| Crystal | Space group | System | Method | Remark | Result |
|---|---|---|---|---|---|
| Zr_Ni defect 1.7 Å beneath the Ni/Si-terminated (111) surface of NiSi | - | lattice constants ordered b < a < c, zirconium displaced from the site upon relaxation | r2SCAN+rVV10 on rescaled rev-vdW-DF2 geometries | the same calculation in rev-vdW-DF2 missed its lab check on pure metals; a whole plane shifted sideways, so it may depend on the slab's size; metastable, as a structure with a displaced host atom lies lower; reference state: metastable, as a structure with a displaced host atom lies lower | segregation energy relative to the equivalent site 4.0 Å below the surface (negative if this site is favored) -1.56 eV |
| cubic iridium | Fm-3m | Ta substituting for Ir at the unstable stacking fault for 1/6[11-2] slip on (111) | r²SCAN | not checked against measurements | ΔE_seg (site adjacent to the fault plane, nearest position, negative = segregation favored) -0.052 eV; E_seg at the most stable site near the fault, negative for binding -0.196 eV; Δγ per 1% of sites (dilute random solution estimate) -10.1 mJ/m² |
| Rh | Fm-3m | Ge on Rh's site at the intrinsic stacking fault on (111) | r²SCAN | not checked against measurements | ΔE_seg (site adjacent to the fault plane, nearest position, negative = segregation favored) -0.114 eV |
| cubic aluminum | Fm-3m | Zr substituting for Al at the unstable stacking fault for 1/6[11-2] slip on (111) | PBEsol on r2SCAN geometries | not checked against measurements | ΔE_seg (site adjacent to the fault plane, nearest position, negative = segregation favored) -0.159 eV |
| hexagonal ruthenium | P63/mmc | In solute atom at an Ru lattice site, coherent TB on (10-11), | RPBE on r2SCAN geometries | not checked against measurements | ΔE_seg (smaller-volume site in the fault plane, negative = segregation favored) -0.061 eV; E_seg at the most stable site near the fault, negative for binding -0.245 eV |
| cubic zinc selenide | F-43m | arsenic replacing selenium at the intrinsic stacking fault on the (111) plane, charge state -1 | r²SCAN | not checked against measurements | dopant segregation energy at the site closest to the fault plane, taken from the side of the polar fault with the lower dopant energy, negative values meaning segregation is favored 0.024 eV; dopant segregation energy at the most favorable site near the fault, taken from the side of the polar fault with the lower dopant energy, negative values meaning segregation is favored 0.005 eV |
| cubic tungsten | Im-3m | Te substituting for W at the unstable stacking fault for 1/2[1-11] slip on (110) | r²SCAN | not checked against measurements | ΔE_seg (site adjacent to the fault plane, nearest position, negative = segregation favored) -1.386 eV; Δγ per 1% of sites (dilute random solution estimate) -63.0 mJ/m² |
| InP | F-43m | Sc on In's site at the intrinsic stacking fault on (111), charge 0 | HSE06 on r2SCAN geometries (VASP) | not checked against measurements | ΔE_seg (site adjacent to the fault plane, nearest position, negative = segregation favored) -0.053 eV |
| cubic silicon | Fd-3m | He in an interstitial site at the intrinsic (111) stacking fault, charge state 0 | r2SCAN (VASP) | not checked against measurements | segregation energy at the lowest-energy site in the fault (negative = bound) -0.343 eV |
| hexagonal tantalum disilicide | P6222 | O substituting for Si at the (0001) stacking fault, fault vector 1/6[2-1-10] | RPBE on r2SCAN geometries | not checked against measurements; a lower structure may be missing | ΔE_seg (site adjacent to the fault plane, nearest position, negative = segregation favored) -0.014 eV; E_seg at the most stable site near the fault, negative for binding -0.223 eV |
| cubic IrAl | Pm-3m | Co substituting for Al at the (110) antiphase boundary, R = 1/2[1-11], after in-plane sliding away from the ideal structure | RPBE on r2SCAN geometries | not checked against measurements; the reference site may not be converged; a structure wasn't relaxed in its final electronic state | ΔE_seg (site adjacent to the fault plane, nearest position, negative = segregation favored) 0.382 eV; E_seg at the most stable site near the fault, negative for binding 0.252 eV |
| cubic aluminum arsenide | F-43m | thallium replacing aluminum at the intrinsic stacking fault on the (111) plane, charge state 0 | PBEsol on r2SCAN geometries | not checked against measurements | ΔE_seg (site adjacent to the fault plane, nearest position, negative = segregation favored) -0.006 eV; E_seg at the most stable site near the fault, negative for binding -0.017 eV |